First-principles data

MACE-MPA-0 (machine-learned potential) gives V2PdAg (C2/m) an elastic stiffness c44 of 88.33 GPa, a Poisson's ratio ν_H in the Hill approximation of 0.336, a polycrystalline P-wave velocity of 5.011 km s⁻¹, a v_t (polycrystal) of 2.488 km s⁻¹ and a Debye temperature from elastic constants of 337.7 K.

PET-OMat-S (machine-learned potential) predicts that Ta4Nb5 (P-3m1) has an elastic stiffness c44 of 27.67 GPa, a Poisson's ratio ν_H in the Hill approximation of 0.452, a polycrystalline P-wave velocity of 4.069 km s⁻¹, a v_t (polycrystal) of 1.206 km s⁻¹ and a Debye temperature from elastic constants of 155.4 K.

PET-OMAD-S (machine-learned potential) gives Cu4GaTe5 (R3m) an elastic stiffness c44 of 6.26 GPa, a Poisson's ratio ν_H in the Hill approximation of 0.430, a polycrystalline P-wave velocity of 3.308 km s⁻¹, a v_t (polycrystal) of 1.159 km s⁻¹ and a Debye temperature from elastic constants of 133.3 K.

PET-OMat-S (machine-learned potential) predicts that Hg4STe3 (P-4m2) has an elastic stiffness c44 of 18.56 GPa and a Poisson's ratio ν_H in the Hill approximation of 0.334.

EAM (force field) gives ZrPd3 (I4/mmm) an elastic stiffness c44 of 50.77 GPa, a Poisson's ratio ν_H in the Hill approximation of 0.428, a polycrystalline P-wave velocity of 4.397 km s⁻¹, a v_t (polycrystal) of 1.556 km s⁻¹ and a Debye temperature from elastic constants of 204.2 K.

SevenNet-l3i5 (machine-learned potential) gives Cd4FeOSe4 (I-4) an elastic stiffness c44 of 18.38 GPa, a Poisson's ratio ν_H in the Hill approximation of 0.386, a polycrystalline P-wave velocity of 3.556 km s⁻¹, a v_t (polycrystal) of 1.535 km s⁻¹ and a Debye temperature from elastic constants of 175.8 K.

PET-OMat-S (machine-learned potential) gives Ni2InSnBi2 (P42/mcm) an elastic stiffness c44 of 8.77 GPa, a highest Γ-point phonon frequency of the simulation cell of 152.4 cm^-1, a mixing enthalpy with respect to P42/mcm Ni2InSn3 and P42/mcm Ni2InBi3 of 30.46 meV per atom, a Poisson's ratio ν_H in the Hill approximation of 0.387, a polycrystalline P-wave velocity of 3.180 km s⁻¹ and a v_t (polycrystal) of 1.363 km s⁻¹.

PET-OMAD-S (machine-learned potential) predicts that AuInSn (P42/mmc) has an elastic stiffness c44 of 4.89 GPa and a Poisson's ratio ν_H in the Hill approximation of 0.444.

MACE-MPA-0 (machine-learned potential) gives Rb2FeH4 (I4/mmm) an elastic stiffness c44 of 4.99 GPa, a highest Γ-point phonon frequency of the simulation cell of 1647 cm^-1, a Poisson's ratio ν_H in the Hill approximation of 0.336, a polycrystalline P-wave velocity of 3.007 km s⁻¹, a v_t (polycrystal) of 1.494 km s⁻¹ and a Debye temperature from elastic constants of 181.1 K.

GFN1-xTB (tight binding) gives Ga7AlP4As4 (R3m) an elastic stiffness c44 of 30.49 GPa, a Poisson's ratio ν_H in the Hill approximation of 0.270 and a hardness (Vickers, empirical estimate) of 5.174 GPa.

MACE-MPA-0 (machine-learned potential) gives Co4Pt5Cu (P4/mmm) an elastic stiffness c44 of 121.8 GPa and a Poisson's ratio ν_H in the Hill approximation of 0.306.

MACE-MPA-0 (machine-learned potential) gives FeCo3Ga2 (P-3m1) an elastic stiffness c44 of 77.49 GPa and a Poisson's ratio ν_H in the Hill approximation of 0.303.